Simulation summary

β-Ga2O3 [C2/m], Te on O's site, charge +1, spin 1/2, on the O site with 3 Ga at a mean 1.91 Å, about Cs symmetry, nucleus: Te with 4 Ga at 2.51 to 3.11 Å and 2 O at 2.74 Å, part of the defect and with the most spin by PBEsol on HSE06 geometries (remark: this charge is never the stable one) => net spin on the atom (in its Voronoi cell) 0.481 electrons
reaction NiCpN* → Ni(Cp)* + N* on Al-terminated NiAl(100) by harmonic transition-state theory on rev-vdW-DF2 (remark: this method missed its lab check on barriers) => log10 of the forward rate constant in s⁻¹ (200 °C) 8.2, log10 of the forward rate constant in s⁻¹ (300 °C) 9.0, log10 of the forward rate constant in s⁻¹ (400 °C) 9.6, log10 of the backward rate constant in s⁻¹ (300 °C, per site at unit coverages) -2.7
corundum (alumina), hafnium–magnesium complex (Hf_Al–Mg_Al), charge -1, spin 1/2, about C3 symmetry, nucleus: Hf with 6 O at 2.05 to 2.14 Å, part of the defect and with the most spin by DD-PBE0 on HSE06 geometries (remark: hardly checked against measurements for such a metal; the orbital term is left out, and may be large; the isotropic part lacks core polarization) => isotropic ¹⁷⁷Hf hyperfine coupling a 41.6 MHz, axial ¹⁷⁷Hf hyperfine coupling b (A∥ = a + 2b) 16.4 MHz
reaction Cu(iPr-amd)* → Cu* + iPr-amd* on Al-terminated θ-CuAl2(001) precovered with 0.5 iPr-amd per nm², 1.83 nm² cell, iPr-amd: N,N'-diisopropylacetamidinate by optB88-vdW//rev-vdW-DF2 (remark: the same calculation in rev-vdW-DF2 missed its lab check on clean surfaces' barriers; the surface itself rearranges; the barrier may be far too high, as the top wasn't joined to the reactant; no saddle, as the path falls straight to the products) => energy of the proposed path's top above the adsorbed reactant 0.31 eV, energy of the proposed path's top relative to the gas-phase reactant -4.14 eV
Rh [Fm-3m], Ti-N pair (Ti on Rh's site and interstitial N), 108-site supercell by r2SCAN (remark: not checked against measurements; the interaction reaches far, so further shells and periodic images may matter; only an order of magnitude, with no vibrational entropy) => log10 of the equilibrium pairing constant (the pairs' concentration over the product of the lone atoms', all per host atom, in dilute solution at 100 °C) 5.9, log10 of the equilibrium pairing constant (the pairs' concentration over the product of the lone atoms', all per host atom, in dilute solution at 400 °C) 3.6
bare monoclinic HfO2(-111), N atom (in C4H12HfN2; bonded to 2 C and Hf, and to Hf of the surface) of the adsorbed product of the step Hf(NMe2)3* → Hf(NMe2)2* + NMe2* (earlier: Hf(NMe2)4 dissociates at its bond to NMe2), coverage 0.76 per nm² by r2SCAN on r2SCAN+rVV10 geometries (remark: the product may have lower forms) => Bader charge of N (ground state) -1.32 e, Bader charge of N (with the core hole, counting its charge) -1.22 e, adsorbate's gain of Bader electrons with the core hole (which overstates the charge transfer) 0.24
amorphous InGaZnO4 with 6.9 OH per nm², band of the bend of OH bonded to two Zn (one mode per cell) at the reacting site after the step O-H* + O-SiH3* → (O)2SiH2* + H2 (earlier: SiH3(NiPr2) binds at O-H and loses NiPr2 as HNiPr2), 1.2 nm² cell by r2SCAN+rVV10 (remark: not checked against measurements; one small patch, and a learned potential made the glass; the product may have lower forms) => infrared intensity (per cell, field normal to the surface) 5.8 km/mol
amorphous carbon-doped silicon oxide (SiCOH) with a methyl/Si molar ratio of one third (represented by Si30C10O55H30), reaction Si-CH3 + H2S → Si-SH + CH4 of one molecule with one Si-CH3 bond, pristine host without the molecule, one typical scissile bond (1.83 Å), target Si bearing 3 O and 1 C, leaving-group C attached to 3 H and 1 Si at 110°, 111° and 112° to the scissile bond by r2SCAN+rVV10 (remark: the glass is a bond-switching model) => Bader charge of the attacked Si 3.14 e, Bader charge of the leaving C -0.79 e
Ru(0001), with a full layer of H in fcc hollows, C atom (in a molecule with no bond to the surface; bonded to 3 H and C; one of 3 alike) of intact adsorbed GaEt3, coverage 0.99 per nm² by r2SCAN+rVV10 => shortest bond length C-H 1.09 Å, longest bond length C-H 1.10 Å, bond length C-C 1.53 Å, height above the adsorbate-free surface's top heavy atom 3.9 Å
the reaction SiF2CH3* → CH3* + SiF2* on Ni/Si-terminated NiSi(010) (axes b < a < c) by optB88-vdW//rev-vdW-DF2 (remark: not checked against measurements) => reaction energy (each species adsorbed separately) -0.31 eV
cubic indium arsenide [F-43m], compressed along the [110] axis, cell otherwise free to relax by r2SCAN => true compressive stress (at 12% compressive strain) 11.7 GPa
aluminum nitride, gallium–sulfur complex (Ga_Al–S_N), charge 0, spin 1/2, about Cs symmetry, nucleus: N with 3 Al at 1.86 to 1.88 Å and 1 Ga at 1.97 Å, 1.97 Å from the atom with the most spin by r2SCAN on HSE06 geometries => quadrupole coupling eQVzz/h of ¹⁴N 0.99 MHz, net spin on the atom (in its Voronoi cell) 0.068 electrons
Au segregated to the coincidence interface between Mo(110) and body-centered cubic Ta(110), one impurity atom per 0.63 nm², near-coincidence match of 9:8 surface cells, in-plane rotation 19.5°, misfit accommodated by straining the tantalum 1.1% and 1.1% by RPBE (remark: not checked against measurements; an idealized interface, with no sites tried inside the Ta; an atom of the conductor has entered the other material) => segregation energy from a substitutional site in bulk Mo (negative if bound) (most stable site) -0.90 eV
unmodified tungsten (110), ordered monolayer of the amine C6H7N (R-NH2 → RNH2*, R = phenyl), molecules packed at 3.54 per nm², 1 to a cell by rev-vdW-DF2 (remark: not checked against measurements; a ring has leant over, and binds through its carbons) => reaction energy per molecule (from the uncoated surface and the gas, negative if favourable) -1.67 eV, reaction energy per area (from the uncoated surface and the gas, negative if favourable) -5.9 eV/nm²
amorphous In-Ga-O with In:Ga = 2:1, In atom (bonded to 5 O; 3.64 Å from the defect) at interstitial H (charge -1; as a hydroxyl; nearest metals Ga at 2.4 Å, In at 2.5 Å, In at 2.6 Å, In at 2.6 Å and In at 2.9 Å) by LAK on r2SCAN geometries (remark: such values missed their lab check, which had only other elements; a learned potential made the glass; it may ionize in a larger cell; metals trap two of the electrons, and in HSE06 such forms are almost never as stable as charge +1) => quadrupole coupling C_Q of ¹¹⁵In 225 MHz
amorphous mixed oxide of indium, gallium and zinc in the atomic proportions 1:1:4, H atom (of a hydroxyl; nearest O at 0.987 and 1.90 Å; its O has Ga at 1.92 Å (which has 4 O), Zn at 2.11 Å (5 O), Zn at 2.19 Å (4 O)) at interstitial H (charge -1; as a hydroxyl; nearest metals Ga at 2.5 Å, Zn at 2.6 Å, Zn at 2.6 Å, Zn at 2.9 Å and Ga at 2.9 Å) by r2SCAN (remark: such values missed their lab check, which had only other elements; a learned potential made the glass; it may ionize in a larger cell; metals trap two of the electrons, and in HSE06 such forms are almost never as stable as charge +1) => quadrupole coupling C_Q of ²H 0.229 MHz, field-gradient asymmetry η 0.04
non-crystalline SiO2 carrying 4.1 fluorine atoms per nm² of surface, C atom (bonded to 3 H and Hf) of intact adsorbed Hf(MeCp)2Me(OMe), θ = 0.69 nm⁻² by HSE06 ΔSCF on r2SCAN+rVV10 geometries (remark: its lab check passed, but had no case like this; one small patch, and a learned potential made the glass; the surface is metastable, as it has a lower form; partly dissociated, with a bond stretched by over 18%) => core-level C 1s binding energy (from the vacuum level of the adsorbate-free surface, calibrated to one measured line) 288.57 eV
gaseous CrO2(NMe2)2, name: bis(dimethylamido)dioxochromium by ωB97M-V//ωB97X-D3(BJ) (remark: spin-contaminated) => change in the cation's energy on relaxing from the neutral's geometry -0.31 eV
NbN [P-6m2], dissolved Mn, rich limits set by the pure elements or spontaneous vacancies, ignoring other compounds by r2SCAN (remark: this method missed its lab check; this route is in doubt) => equilibrium activation energy of diffusion by N vacancies, from its most stable site (Nb-rich) 7.85 eV, equilibrium activation energy of diffusion by N vacancies, from its most stable site (N-rich) 15.82 eV
AlP (F-43m) with C on 1.56% of the Al sites (3.8×10²⁰ cm⁻³), periodic array of neutral dopants, at the undoped r2SCAN lattice, no spin-orbit coupling by TASK on r2SCAN geometries (remark: not checked against measurements) => share of the conduction band edge on C 2.1 %, spin splitting of the conduction band edge (minority minus majority) 0.031 eV
the reaction CH3C(CH)NH2* → CH3C(C)NH2* + H* on Pt(111) by harmonic transition-state theory on rev-vdW-DF2 (remark: this method missed its lab check on barriers) => log10 of the forward rate constant in s⁻¹ (200 °C) 10.4, log10 of the forward rate constant in s⁻¹ (300 °C) 11.2, log10 of the forward rate constant in s⁻¹ (400 °C) 11.7, log10 of the backward rate constant in s⁻¹ (300 °C, per site at unit coverages) 5.0
a 6-atom Nb cluster on monolayer 1T-HfS2, lowest form found, unreacted with the surface by rev-vdW-DF2 (remark: the same calculation in r2SCAN+rVV10 missed its lab check; rests on an intact structure that is metastable against reacting with the surface; the program warned about an electronic state) => binding energy per atom against free atoms (positive if bound) 5.65 eV
the reaction CHNH* → HCN* + H* on Al-terminated Ni2Al3(10-11) by harmonic transition-state theory on rev-vdW-DF2 (remark: this method missed its lab check on barriers) => log10 of the forward rate constant in s⁻¹ (200 °C) -4.2, log10 of the forward rate constant in s⁻¹ (300 °C) -1.1, log10 of the forward rate constant in s⁻¹ (400 °C) 1.1, log10 of the backward rate constant in s⁻¹ (300 °C, per site at unit coverages) -1.0
tetragonal strontium titanate [I4/mcm], manganese incorporated on the titanium sublattice (Mn_Ti), charge -1, spin 2, about C1 symmetry, nucleus: Ti with 6 O at 1.80 to 2.05 Å, 3.89 Å from the atom with the most spin by HSE06 (remark: not checked against measurements; some of the distortion may be the host's own) => quadrupole coupling eQVzz/h of ⁴⁷Ti -21.2 MHz, field-gradient asymmetry η 0.09
gaseous ScCl2(OSiMe3)⁻, doublet, anion of: dichloro(trimethylsiloxo)scandium by ωB97X-D3(BJ) => Hirshfeld charge on the Sc atom 0.26 e, Hirshfeld charge on each Cl atom -0.41 e, Hirshfeld charge on the trimethylsiloxo ligand -0.45 e, Hirshfeld spin population on the Sc atom 0.93, Hirshfeld spin population on each Cl atom 0.02, Hirshfeld spin population on the trimethylsiloxo ligand 0.03
Ti48Si12N40 (amorphous), quenched from the liquid, stationary atoms by LDA + Kubo-Greenwood on PBEsol geometries (remark: the same calculation in r2SCAN missed its lab check on glasses; quenched so fast that a real film may be bonded otherwise; a learned potential made the glass) => residual resistivity 242 μΩ cm
gaseous RhMeF2, name: difluoro(methyl)rhodium by G0W0@ωB97X-D3(BJ)//ωB97X-D3(BJ) (remark: not checked against measurements) => binding energy of occupied level 13 (counted from the highest, with levels of like energy grouped) 15.6 eV, binding energy of occupied level 14 (counted from the highest, with levels of like energy grouped) 15.7 eV, binding energy of occupied level 15 (counted from the highest, with levels of like energy grouped) 15.8 eV, binding energy of occupied level 16 (counted from the highest, with levels of like energy grouped) 16.3 eV, binding energy of occupied level 17 (counted from the highest, with levels of like energy grouped) 16.4 eV, binding energy of occupied level 18 (counted from the highest, with levels of like energy grouped) 16.8 eV
subsurface interstitial Cl under the Co/Si-terminated CoSi2(110) surface, 1.2 Cl atoms/nm², most stable site up to 2.15 Å deep by r2SCAN+rVV10 on rescaled rev-vdW-DF2 geometries (remark: the same calculation in rev-vdW-DF2 missed its lab check on pure metals; metastable, as a structure with a displaced host atom lies over 1 eV lower) => absorption energy (Cl taken from gaseous HCl minus ½ H2, negative if exothermic) 5.93 eV, energy relative to Cl on the surface 7.09 eV
CCOH(ads) → CCO(ads) + H(ads) on the Ir(100) surface by harmonic transition-state theory on optB88-vdW//rev-vdW-DF2 (remark: the same calculation in rev-vdW-DF2 missed its lab check on barriers) => log10 of the forward rate constant in s⁻¹ (200 °C) 2.9, log10 of the forward rate constant in s⁻¹ (300 °C) 4.8, log10 of the forward rate constant in s⁻¹ (400 °C) 6.1, log10 of the backward rate constant in s⁻¹ (300 °C, per site at unit coverages) -1.2
Si-Cl bond scission by HF in the halogen-etched Si model cluster Si(SiH3)3-Cl in water, with 1 more explicit water and 1 M etchant, adduct-forming associative path by PBE0-D3(BJ)/SMD//B3LYP-D4 (remark: this method missed its lab check; in ωB97M-V/SMD it lies below a neighboring minimum, so is no barrier from that side) => Gibbs energy of the first transition state relative to the separated reactants (Si-F forms and H transfer, 25 °C) 48.6 kJ/mol
an O vacancy with 2 La in place of 2 Hf beside it near the interface of amorphous HfO2 on amorphous SiO2, 1.2 Å into the amorphous HfO2 from interface 1 by TASK (remark: one site in one model; the glass itself may hold the carrier; the same calculation in HSE06 missed its lab check) => transition level above valence band of amorphous HfO2 (-1/-2) 5.28 eV
Ge-substituted anatase TiO2 (I41/amd) ([Ge] = 4.6×10²⁰ cm⁻³, 1.56% of Ti sites), periodic charge-neutral doping, pristine r2SCAN lattice constants, SOC not included by r2SCAN (remark: not checked against measurements) => band velocity relative to the undoped band's (corrected for the array's band folding, conduction band, at the level that one electron per dopant would reach) 0.98, spectral weight kept by the unfolded band (conduction band, at the level that one electron per dopant would reach) 97 %, share of the band on Ge (conduction band, at the level that one electron per dopant would reach) 0.0 %, share of the band on the replaced atom before doping (conduction band, at the level that one electron per dopant would reach) 1.5 %